Calculations on the band of the Si-H stretch of SiH bonded to three Si (one mode per cell) at the reacting site after the step Si2H6(g) → Si2H5* + H* (at the two atoms of one dimer (bare Si and bare Si)) on bare Si(001) slab with the (2×1) reconstruction (lateral cell size 2.4 nm²) with GGA-PBEsol (remark: the product may have lower forms) yield a ⟨d⟩ of the stretching bonds of 1.508 angstrom.